First-principles data

At the rev-vdW-DF2 level, H2O adsorbed on a bare TiN(100) slab (molecular adsorbate, areal density 0.86 nm⁻²) (remark: the same calculation in r2SCAN+rVV10 missed its lab check) shows an adsorption energy (negative if bound) of -0.61 eV.
According to HSE06-D3//r2SCAN+rVV10, Mo(NMe2)4 adsorbed on hydroxylated monoclinic HfO2(-111), with 2.3 terminal OH and 2.3 bridging OH per nm² (molecular adsorbate, areal density 0.76 nm⁻²) (remark: not checked against measurements; not fully relaxed) has an adsorption energy (negative if bound) of -1.78 eV.
At the rev-vdW-DF2 level, H2O on (010)-oriented ScSi with a mixed Sc/Si terminating layer (crystal axes chosen so that c < a < b) (remark: this method missed its lab check) shows an adsorption energy E_ads (negative = bound) of -0.85 eV.
At the rev-vdW-DF2//r2SCAN+rVV10 level, H2S(ads) on bare β-phase Si3N4(10-10) (molecular adsorbate, areal density 0.76 nm⁻²) (remark: not checked against measurements) shows an adsorption energy (negative if bound) of -1.09 eV.
According to RPA+rSE@PBEsol//r2SCAN+rVV10, WF6 adsorbate on the (0001) surface of α-quartz SiO2 with a geminal silanol coverage of 9.7 per nm² (molecular adsorbate, areal density 0.70 nm⁻²) (remark: not checked against measurements) has an adsorption energy (negative if bound) of -0.31 eV.
According to rev-vdW-DF2//r2SCAN+rVV10, atomic Cl adsorbed on bare anatase TiO2(001) (areal density of adsorbates: 0.78 nm⁻²) (remark: not checked against measurements; the real surface's reconstruction is left out; a bond of the surface opens) has an adsorption energy (negative if bound) of -1.50 eV and an adsorption energy E_ads, with ½ E(Cl2) as the adsorbate reference of -0.08 eV.
At the r2SCAN+rVV10 level, Hf(NMe2)4 adsorbed on fluorinated β-Ga2O3(010), with 2.9 terminal F and 8.7 bridging F per nm² (coverage 0.73 per nm², intact) (remark: not checked against measurements; the surface is metastable, as it has a lower form; a bond of the surface opens) shows an adsorption energy (negative if bound) of -4.02 eV.
According to optB88-vdW//rev-vdW-DF2, HI adsorbed on Al/Ni-terminated NiAl(110) precovered with 10.7 O per nm² (0.94 nm² cell) (remark: the same calculation in rev-vdW-DF2 missed its lab check on clean surfaces; the surface itself rearranges; an adsorbed state may be short-lived) has an adsorption energy E_ads (negative = bound) of -0.31 eV.
According to ωB97M-V//r2SCAN+rVV10, ClF bound to hydroxylated α-Al2O3(0001), areal density of bridging OH 15.3/nm² (molecular adsorbate, areal density 0.73 nm⁻²) (remark: not checked against measurements) has an adsorption energy (negative if bound) of -0.67 eV.
At the rev-vdW-DF2//r2SCAN+rVV10 level, O2 on the mono-H-terminated diamond(100)-(2×1) surface, one H per dimer atom (molecular adsorbate, areal density 0.99 nm⁻²) (remark: not checked against measurements) shows an adsorption energy (negative if bound) of -0.09 eV.
According to ωB97M-V//r2SCAN+rVV10, pyridine adsorbed on hydroxylated bixbyite In2O3(111), with 3.4 bridging OH per nm² (molecular adsorbate, areal density 0.56 nm⁻²) (remark: not checked against measurements) has an adsorption energy (negative if bound) of -1.19 eV.
At the vdW-DF2 level, CF3 adsorbed on the clean Cu(111) surface (molecular adsorbate, areal density 1.14 nm⁻²) (remark: the same calculation in r2SCAN+rVV10 missed its lab check) shows an adsorption energy (negative if bound) of -1.49 eV.
At the rev-vdW-DF2//r2SCAN+rVV10 level, hexafluorobutadiene adsorbed on bare AlN(10-10) (molecular adsorbate, areal density 1.08 nm⁻²) (remark: not checked against measurements; at best metastable, as a reacted form is lower in r2SCAN+rVV10) shows an adsorption energy (negative if bound) of -2.65 eV.
According to RPA@PBEsol//r2SCAN+rVV10, WF6 on hydroxylated monoclinic ZrO2(-111) with 4.5 bridging OH per nm² (molecular adsorbate, areal density 0.75 nm⁻²) (remark: not checked against measurements; a bond of the surface opens) has an adsorption energy (negative if bound) of -2.62 eV.
According to r2SCAN+rVV10, NH2 on substrate-free monolayer h-BN (molecular adsorbate, areal density 0.74 nm⁻²) (remark: not checked against measurements) has an adsorption energy (negative if bound) of -0.16 eV.
According to r2SCAN+rVV10, AlMeCl2 adsorbed on bare C54-TiSi2(001) (coverage 0.64 per nm², intact) (remark: not checked against measurements; the thin slab distorts; counts from the monomer, though the vapour can be largely dimers; the surface is metastable, as it has a lower form; at best metastable, as a reacted form is lower in r2SCAN+rVV10) has an adsorption energy (negative if bound) of -2.61 eV.